Computed values

## anatase modification of TiO$_{2}$, epitaxial (100) film at 0% misfit strain, I41/amd symmetry, axes referred to the undistorted anatase cell
PBEsol on r2SCAN+rVV10 geometries results
remark: not checked against measurements
mean Z*$_{aa}$(Ti): 6.56 e
average Ti Born charge Z* parallel to b: 6.56 e
mean titanium Born dynamical charge along c: 5.73 e
mean Z*$_{aa}$(O): -3.28 e
average O Born charge Z* parallel to b: -3.28 e
mean oxygen Born dynamical charge along c: -2.87 e

## fragmentation Ta(NH$_{3}$)F$_{5}$(a) → TaF$_{5}$(a) + NH$_{3}$(a) on (10-11)-oriented ε-TaN with nitrogen termination
rev-vdW-DF2 results
remark: this method missed its lab check; the barrier may be far too high, as the path may not begin at the reactant's lowest pose
barrier height from the adsorbed reactant to the transition state: 1.33 eV

## SiO2 on Si0.75Ge0.25(001) strained to Si, Si dangling bond (backed by two Si and one Ge, a centre of the Pb family) near the interface, 0.9 Å into the Si0.75Ge0.25 from interface 1, total charge 0, reaction: Si• + HF → Si-F + H
r²SCAN results
remark: one path at one site in one model; the released atom ends up bonded, not free; not checked against measurements
forward energy barrier: 1.44 eV

## *SiF$_{2}$CH$_{3}$ → *SiFCH$_{3}$ + *F on the Co/Si-terminated CoSi(100) facet
r2SCAN+rVV10//rev-vdW-DF2 results
remark: the same calculation in rev-vdW-DF2 missed its lab check; no saddle was found on the path; the slab's lower magnetic state isn't used; the top lies below the separated reactants or products
E$_{max}$(proposed path) − E(adsorbed reactant): 0.34 eV

## baddeleyite-type HfO$_{2}$, H interstitial neighboring Hf-site Ba (H$_{i}$–Ba$_{Hf}$), charge -3, C1 symmetry, local vibrational mode: the highest of 3
r²SCAN results
remark: may depend on the cell's size and k-points
kinetic energy distribution (KED) fraction for the H atom in the defect: 0.97

## amorphous In-Ga oxide (In:Ga = 1:2), In atom (neighbours O at 2.10, 2.11, 2.21, 2.23, 2.36 and 2.46 Å; nearest metal Ga at 3.15 Å; 4.54 Å from the defect) at an O vacancy (charge +1; the missing O was bonded to 1 In and 2 Ga; nearest metals Ga at 1.7 Å, In at 2.1 Å, Ga at 2.5 Å, In at 3.1 Å and Ga at 3.6 Å)
r²SCAN results
remark: not checked against measurements; a learned potential made the glass; this method's Ga and In couplings were 30 to 70% too small in two measured radicals; the isotropic part lacks core polarization; this form is never the stable one in HSE06
¹¹⁵In hyperfine tensor average (A$_{xx}$ + A$_{yy}$ + A$_{zz}$)/3: 33.9 MHz
principal value of A(¹¹⁵In) with the smallest magnitude: 33.0 MHz
principal value of A(¹¹⁵In) with the second-largest magnitude: 33.6 MHz
¹¹⁵In HFCC (largest-magnitude principal component): 35.1 MHz

## hexagonal Pd$_{2}$Si [P-62m, #189], free-standing (0001) slab, 0.19 nm thick,, 1 atomic layer, both faces Pd/Si-terminated and cut 1.75 Å above the next Pd/Si layer
PBEsol + non-self-consistent spin-orbit coupling on rescaled r2SCAN geometries results
N(E$_{F}$): 0.583 states/(eV atom)

## SnP3 [R-3m]
r²SCAN results
hexagonal lattice constant a: 7.401 Å
c (hexagonal axes): 10.770 Å

## clean W(110), tetrakis(tert-butoxo)hafnium adsorbed on a full inhibitor layer of butanal (bound by butanal → C4H7O* + ½ H2; 4.0 per nm²), less one molecule per cell,, 1.48 nm² surface unit cell, gas-phase pressure of 10 Pa
transition-state theory on optB88-vdW//r2SCAN+rVV10 results
remark: not checked against measurements; with estimated vibrations
log10 of the fractional coverage of physisorbed or chemisorbed intact molecules in equilibrium with the gas at 250 °C, not counting reactions: -4.0

## cluster of 5 W atoms on the bare MgO(100) surface, most stable 3D or vertical isomer
r2SCAN+rVV10 results
minimum W–W distance within the cluster: 2.28 Å
d$_{min}$(O_surf): 2.04 Å
q$_{B}$(cluster): -0.20 e
net spin magnetization of the cluster by Hirshfeld partitioning: 0.0 μB
cluster–substrate binding energy excluding the relaxation of the detached cluster (positive = bound): 4.52 eV

## Cl-terminated Si(100)-(2×1) (one Cl per dimer atom), etch step (*Si)2(*SiCl)SiCl + HCl(g) → (*Si)(*SiCl)SiCl2 + *SiH (HCl breaking the Si-Si back bond; biaxially strained by -2%), in-plane cell area of 1.14 nm²
rev-vdW-DF2//r2SCAN+rVV10 results
remark: not checked against measurements
adsorption energy of the pre-reaction complex (negative if exothermic): -0.15 eV
reaction energy ΔE$_{r}$ (product relative to isolated reactants): 0.27 eV

## formation of the loosely bound complex CH$_{2}$FCF$_{2}$⁻ and a free H atom by DEA to CH$_{2}$FCHF$_{2}$ in the gas phase, parent molecule: 1,1,2-trifluoroethane
PBE0-D3(BJ)//ωB97X-D3(BJ) results
remark: not checked against measurements
0 K thermochemical limit for the reaction: 2.07 eV

## dissociation of adsorbed O$_{3}$ into adsorbed O$_{2}$ and O on O-precovered Ru(0001) (9.8 O atoms per nm²), A = 1.02 nm²
rev-vdW-DF2 results
remark: this method missed its lab check on clean surfaces' barriers; no saddle was found on the path
ΔE from the separately adsorbed products to the top of the proposed path: 2.14 eV
peak energy of the proposed reaction pathway with respect to the gaseous reactant: -2.65 eV

## cubic zinc-blende AlN with 25% of the cations substituted by In, zero stress, one Al$_{36}$In$_{12}$N$_{48}$ special quasirandom structure (SQS)
LDA results
remark: not checked against measurements
energy difference from the wurtzite phase, E − E$_{wurtzite}$: -19.4 meV per formula unit

## Cl at an interstitial site in amorphous In-Ga-Zn oxide (In:Ga:Zn = 2:2:1 at. ratio), site where the -1 charge state is a chloride anion, Cl coordinated to one Ga at 2.30 Å and two In at 2.64 and 2.80 Å, E$_{F}$ at the conduction band edge, with respect to 1/2 Cl$_{2}$
HSE06 results
remark: a learned potential made the glass; not checked against measurements; one site in one model
formation energy in charge state -1: -0.84 eV

## cubic InAs [F-43m, #216], manganese on an indium site at a coherent twin boundary (CTB) on (111), twinned by rotation, not reflection, net charge -1
r²SCAN results
Q$_{Bader}$(Mn), site nearest the fault plane: 0.97 e
d$_{NN}$(Mn), site closest to fault plane: 2.545 Å
QTAIM charge of Mn at a site remote from the fault: 0.97 e
d$_{NN}$(Mn) far from the fault: 2.541 Å

## Lu-doped monoclinic Hf$_{0.5}$Zr$_{0.5}$O$_{2}$ (P21/c) with Lu on 6.25% of cation sites and charge-compensating vacancies on 1.56% of O sites, 0% biaxial strain relative to the polar phase's (001) plane, lowest-energy orientation for this phase, one Hf$_{15}$Zr$_{15}$Lu$_{2}$O$_{63}$ SQS cell
r2SCAN+rVV10 results
unit-cell volume per cation site: 34.65 Å^3
in-plane film stress, averaged over the two in-plane directions (tensile > 0): -0.8 GPa

## tetragonal P42/nmc ZrO$_{2}$ with Gd substituting 6.25% of the cation sites and charge-compensating vacancies on 1.56% of the O sites, -2% biaxial strain relative to the polar phase's (111) plane, lowest-energy orientation for this phase, one Zr$_{30}$Gd$_{2}$O$_{63}$ SQS cell
LDA results
remark: the same calculation in r2SCAN+rVV10 missed its lab check
direction-averaged clamped-strain static permittivity: 35.4
static κ normal to the film at fixed strain, fourfold axis about 55° off the film normal: 41.9
lowest principal clamped static permittivity ε^S: 23.8
middle principal static relative permittivity at fixed strain: 33.4
largest principal static ε$_{r}$ at constant strain: 49.0

## gas-phase reaction HfI4 + HF → HfFI3 + HI
transition-state theory on PBE0-D3(BJ) results
remark: not checked against measurements; the barrier from the reactants' complex may be much higher
log10 of the reaction frequency per molecule (s⁻¹) in 100 Pa of co-reactant at 200 °C: 2.8
log10 of the reaction frequency per molecule (s⁻¹) in 100 Pa of co-reactant at 300 °C: 2.9
log10 of the reaction frequency per molecule (s⁻¹) in 100 Pa of co-reactant at 400 °C: 3.0

## amorphous HfO$_{2}$ on an amorphous InGaZnO$_{4}$ substrate, In atom (bonded to 5 O at 2.13 to 2.33 Å; 0.9 Å into the amorphous InGaZnO4 from the interface) in a stack
r2SCAN ΔSCF on HSE06 geometries results
remark: atoms' shifts narrowly missed their lab check; one small model of the interface
In 3d chemical shift from the average binding energy in the bulk-like region of the amorphous InGaZnO$_{4}$: 0.16 eV

## a-GaZnO (Ga:Zn = 5:1), O atom (bonded to 4 Ga; 3.04 Å from the defect) at an O vacancy holding one H (charge +1; as H on metal; the missing O was bonded to 3 Ga; nearest metals Ga at 2.0 Å, Ga at 2.4 Å, Ga at 2.5 Å, Ga at 3.1 Å and Zn at 3.5 Å)
r²SCAN results
remark: such values missed their lab check; a learned potential made the glass
¹⁷O NMR quadrupolar coupling parameter C_Q: 2.26 MHz
asymmetry parameter η of the electric field gradient tensor: 0.33

## Mo(110) + 3.6 I nm⁻² (terrace), etch step *MoI2 + *I → MoI3(g) (the Mo is an adatom, and takes I from the terrace), cell area 1.12 nm²
RPBE//r2SCAN+rVV10 results
remark: not checked against measurements; a higher saddle may lie on the way; another form of the site takes a further ligand with no barrier; the open-shell product is less sure
maximum energy climb along the path through desorption, from any state to a later one: 4.27 eV

## zinc-blende AlP [F-43m, #216], P-site B (B$_{P}$)
G0W0@r2SCAN + r2SCAN relaxation energies results
remark: not converged with the cell's size; not checked against measurements
double acceptor level (-1/-2) above E$_{v}$: 1.55 eV

## Si-site W at the coincidence heterointerface of CoSi$_{2}$(111) (Si termination) with Si$_{3}$N$_{4}$(0001) (β phase), most open Si site substituted (one solute per 0.49 nm²), 4:1 commensurate cells, misorientation 0°, Si$_{3}$N$_{4}$ strains -1.2% and -1.2%
r²SCAN results
remark: not checked against measurements; an idealized interface, with no sites tried inside the Si3N4
solute binding energy relative to a substitutional site in bulk CoSi$_{2}$, negative if bound: -0.13 eV